First-principles data

| crystal | symmetry | system | functional | remark | result |
|---|---|---|---|---|---|
| grain-boundary diffusion of S in the Σ9 (114)[1-10] symmetric tilt boundary of bcc Mo | - | - | RPBE | the same calculation in r2SCAN missed its lab check | E_m(S_Mo–V_Mo) along [1-10] 0.96 eV; E_m(S_Mo–V_Mo) along [22-1] 1.72 eV; migration activation energy E_m of interstitial(cy) S parallel to [1-10] 1.21 eV |
| post-reaction complex for the gas-phase ligand metathesis TiBr4 + Ga(CH3)3 → Ti(CH3)Br3 + Ga(CH3)2Br | - | singlet | r²SCAN-D4//ωB97X-D3(BJ) | not checked against measurements | relative enthalpy at 298 K (vs. separated reactants) -35.9 kJ/mol |
| amorphous indium gallium zinc oxide (In:Ga:Zn = 1:4:1 in atomic ratio) with interstitial chlorine | - | at a site where it rests at charge -1 as a chloride ion, with Cl bonded to Zn at 2.24 Å, Zn at 2.50 Å, Fermi level at the conduction band minimum, against ½Cl2 | HISS | a learned potential made the glass; not checked against measurements; one site in one model | E_form, charge state -1 -2.44 eV |
| isolated slab with 6 metal-atom layers built from bulk ferroelectric Pca21 HfO2 in the (100) orientation | - | polar axis c, 1×2 cell, bare, doped with 1 Zr for Hf per 51 Å² cell, dopants in the outermost cation layer | r²SCAN+rVV10 | this method missed its lab check | segregation energy from the film's middle (negative if favorable) -0.150 eV per Zr |
| BiSbTe3 | P2/m, No. 10 | substitutional boron impurity at the bismuth site (B_Bi), an ordered alloy | DD-RSH-CAM | a further charge may be stable; this method missed its lab check | sole stable charge state 0.00 e |
| H_Si defect 1.9 Å beneath the Co/Si-terminated (110) surface of CoSi2 | - | - | BEEF-vdW on rescaled rev-vdW-DF2 geometries | the same calculation in rev-vdW-DF2 missed its lab check on pure metals | ΔE_sub for H replacing Si, gas-phase ½ H2 and solid Si references 1.74 eV; solute segregation energy (zero at the corresponding site 3.8 Å deep, negative where this site is more stable) -0.26 eV |
| gaseous SiH4 | - | name: silane | binary-encounter-Bethe (BEB) theory on G0W0 levels//ωB97X-D3(BJ) | this method missed its lab check | peak value of the total electron ionisation cross-section Q_ion 5.05 Å² |
| interface-adjacent H interstitial in the HfO2/GaAs(110) heterostructure | - | 0.0 Å into the GaAs from interface 2, the lower (110) face of GaAs against HfO2, bonded to 1 H at charge +1, bonded to 1 Hf at charge -1, Fermi level at the VBM of GaAs, against H2 molecules | HISS | one site in one model; not checked against measurements | E_form(q = -1) 1.80 eV |
| the aqueous cleavage of the Al-N bond of [Al(OH)3-NH2]⁻ (a cluster model of AlN in an alkali) by HF | - | 3 further explicit waters, etchant at 1 mol/L, a path on which the metal first binds the new group | ωB97M-V/C-PCM//B3LYP-D4 | this method missed its lab check; includes the metal's uptake of water; the metal may hold too few waters | free energy of the pre-reaction complex with respect to the isolated reactants at 25 °C -72.1 kJ/mol |
| a-InGaZnO (In:Ga:Zn = 3:2:1) | - | O atom (bonded to 1 In and 2 Ga; 2.93 Å from the defect) at an O vacancy holding one H (charge +1; as H on metal; the missing O was bonded to 1 In, 1 Ga and 1 Zn; nearest metals Ga at 1.7 Å, In at 2.0 Å, Zn at 3.2 Å, Ga at 3.2 Å and In at 3.7 Å) | DFT (r2SCAN) | not checked against measurements; a learned potential made the glass; includes a lasting rearrangement of the glass; without the cell's charged background, about 0.2 eV higher per unit of positive charge; with the core hole its sign may differ | O 1s XPS binding energy shift (initial-state approximation) referenced to the mean of all O sites in the defect-free film -0.13 eV; initial-state ΔBE(O 1s) vs. the same atom without the defect 0.22 eV |
| H2O adsorbed on Ru(10-15) precovered with 1.2 chd per nm² | - | 1.69 nm² cell, chd: 1,3-cyclohexadiene | rev-vdW-DF2 | this method missed its lab check on clean surfaces; the clean surface's cell may differ in width | E_ads − E_ads(clean surface), positive if weaker 0.18 eV |
| Ge(110) surface with each topmost Ge atom bonded to one H atom | - | etch step (*Ge)(*GeH)2GeH + Br(g) → (*Ge)(*GeH)2Ge• + HBr(g) (Br• taking H), 1.36 nm² cell | rev-vdW-DF2//r²SCAN+rVV10 | r2SCAN+rVV10 missed its lab check on barriers; a barrierless path may exist; a higher saddle may lie on the way; a lower path may exist; other bonds change too; semilocal DFT tends to lower or remove radicals' barriers; the etchant has already bound at the start; the saddle may be that of another motion | kinetic barrier from the starting point of the reaction pathway 0.40 eV; overall activation energy (maximum energy rise from any state to any later state, desorption included) 0.43 eV |
| amorphous Ga-Zn-O with Ga:Zn = 2:1 | - | O atom (bonded to 2 Ga and 1 Zn at 1.87 to 2.02 Å) (the lower in coupling of 2 such), defect-free, quenched sample 8 | LAK on r²SCAN geometries | such values missed their lab check; a learned potential made the glass; the sign means little, as η is near 1 | ¹⁷O C_Q 3.22 MHz |
| Sn on Ga's site with added H near the interface of amorphous SiO2 on β-Ga2O3(-201) | - | 2.6 Å into the β-Ga2O3 from interface 1 | DFT (r2SCAN) | one site in one model; a metastable level in HSE06; its depth differs with its charge; the same calculation in HSE06 missed its lab check | thermodynamic transition level ε(+2/+1) relative to the β-Ga2O3 VBM 2.83 eV |
| Ir | Fm-3m, No. 225 | oxygen-sulfur complex with each atom occupying its own iridium vacancy in an off-centre position, 108-site supercell, 2.82 Å apart, on lattice sites 2.72 Å apart, sharing no host neighbours, O beside 3 Ir, S beside 4 Ir | DFT (r2SCAN) | this method missed its lab check on indium's pairs in Cu and Ag; may include binding to the vacancies beside the guests | binding energy E_b (positive values indicate an attractive interaction) 0.960 eV |
| Br atom transfer from adsorbed SiBr2CH3 to the Si-terminated Mo5Si3(110) surface, leaving SiBrCH3* | - | - | rev-vdW-DF2 | the saddle is mainly another motion than the bond's breaking | Si-Br bond length in the transition state (breaking bond) 2.44 Å; rigid-slab imaginary frequency at the first-order saddle point, given as a positive number 10 cm^-1; transition-state net Bader charge of the adsorbate -0.31 e; ΔZPE‡ (forward) -0.01 eV |
| aqueous cleavage of the Si-O bond of SiH(SiH3)2-OH (a cluster model of silicon) by OH⁻ | - | 3 further explicit waters, etchant at 1 mol/L, associative path | ωB97M-V/SMD//B3LYP-D4 | this method missed its lab check | free energy of the pre-reaction complex with respect to the isolated reactants at 25 °C -13.7 kJ/mol; ΔG of TS1 for Si-O bond formation at 25 °C with respect to the separate reactants 34.7 kJ/mol; Gibbs free energy of the intermediate (adduct) relative to the separated reactants at 25 °C 12.3 kJ/mol; G_rel of transition state 2 (H transfer and Si–O bond rupture, 25 °C, zero at the isolated reactants) 34.5 kJ/mol; free energy of the product complex with respect to the isolated reactants at 25 °C -14.1 kJ/mol |
| reaction of the F⁻ anion with MoO2(OH)–OMoO2OH (model compound for MoO3) that cleaves the Mo–O linkage in water | - | 1 further explicit water, etchant at 1 mol/L, a path on which the metal first binds the new group | ωB97M-V/SMD//B3LYP-D4 | this method missed its lab check; includes the metal's uptake of water; the metal may hold too few waters; with so few waters the separated reactants lie too high, so the etchant seems too reactive; forms with a further bridge, which can be much lower, were left out | free energy of the pre-reaction complex with respect to the isolated reactants at 25 °C -56.4 kJ/mol; ΔG‡(TS1) vs. separated reactants (Mo–F formation + H transfer, 25 °C) -48.2 kJ/mol; intermediate free energy referenced to the free reactants (bond not yet broken, entering group other than water bonded to the metal, 25 °C) -80.4 kJ/mol; Gibbs free energy of TS2 (Mo–O bond cleavage with 2 H transfers) relative to the separated reactants at 25 °C -40.4 kJ/mol; free energy of the product complex with respect to the isolated reactants at 25 °C -56.4 kJ/mol |
| aqueous reaction Si(OSiH3)(NH2)2-NHSiH3 + H2O (Si-N bond cleavage, silicon oxynitride cluster model) | - | 3 further explicit waters, in pure water, an alternative to the lowest path found, associative path | PBE0-D3(BJ)/SMD//B3LYP-D4 | this method missed its lab check; ωB97M-V's Si-N barriers are far below those from measured etch rates | Δ‡G at 25 °C (greatest increase from the reactants or any preceding local minimum) 74.3 kJ/mol |
| clean (110) surface of InAs | - | reaction H2O → OH* + H* (dissociative adsorption), 1.57 nm² cell | r²SCAN+rVV10 | this method missed its lab check on barriers | barrier height referenced to the adsorbed state 1.59 eV; transition state energy with respect to the isolated reactants 0.71 eV; reverse reaction barrier 0.51 eV |
| the reaction Mo(NH3)P(PF3)2* → Mo(NH3)P(PF3)* + PF3* on Mo/N-terminated β-Mo2N(001) | - | - | harmonic transition-state theory on RPBE//rev-vdW-DF2 | only an estimate, as no saddle converged | log₁₀ of the forward rate constant k_f (s⁻¹) at 200 °C -0.7; log₁₀ of the forward rate constant k_f (s⁻¹) at 300 °C 1.7; log₁₀ of the forward rate constant k_f (s⁻¹) at 400 °C 3.4; common logarithm of the rate constant of the back reaction in s⁻¹ per site, at 300 °C and unit coverages 4.2 |
| electron-induced gas-phase heterolytic cleavage of PH2(NiPr2) to PH2⁻ and NiPr2⁺ with rearrangement of the cation | - | - | B2GP-PLYP-D3(BJ)//ωB97X-D3(BJ) | not checked against measurements | 0 K thermochemical threshold energy 6.17 eV |
| Cl_O in amorphous In-Ga-Zn-O (In:Ga:Zn = 1:2:1) | - | mean over sites | DD-PBE0 | a learned potential made the glass; not checked against measurements; the sites that gave a value needn't be typical | Fermi level, counted upwards from the conduction band minimum, at which the ion takes two electrons and parts into a neutral O vacancy and a distant ion (charge +1) 0.04 eV |
| H3PO4 attack on an Al(OH)2(H2O)-NH2 cluster representing AlN with Al–N bond rupture in aqueous medium | - | 3 further explicit waters, etchant at 1 mol/L, a path on which the metal first binds the new group | LC-ωPBE-D3(BJ)/SMD//B3LYP-D4 | this method missed its lab check; includes the metal's uptake of water; the metal may hold too few waters | free energy of the pre-reaction complex with respect to the isolated reactants at 25 °C -13.9 kJ/mol; ΔG of TS1 for Al-O bond formation at 25 °C with respect to the separate reactants 14.8 kJ/mol; intermediate free energy referenced to the free reactants (bond not yet broken, entering group other than water bonded to the metal, 25 °C) -42.1 kJ/mol; G_rel of transition state 2 (H transfer and Al–N bond rupture, 25 °C, zero at the isolated reactants) 2.6 kJ/mol; free energy of the product complex with respect to the isolated reactants at 25 °C -43.2 kJ/mol |